near-interfacial V_O in an amorphous HfO2/In3GaZn2O8 bilayer, both layers amorphous, 0.5 Å into the amorphous In3GaZn2O8 from interface 2, total charge +1, reaction: H in the O vacancy → the vacancy + H on a nearby anion by HSE06 (remark: one path at one site in one model; not checked against measurements) => ETS − EIS 1.41 eV
near-interfacial V_O in an amorphous HfO2/Al2O3 bilayer, both layers amorphous, 0.1 Å into the amorphous Al2O3 from interface 1, total charge 0, reaction: the O vacancy + H2 → 2 H on its cations by HSE06 (remark: one path at one site in one model; more than one step, with one saddle converged; a lower spin state wasn't relaxed; not checked against measurements) => ETS − EIS 0.96 eV, backward barrier 2.17 eV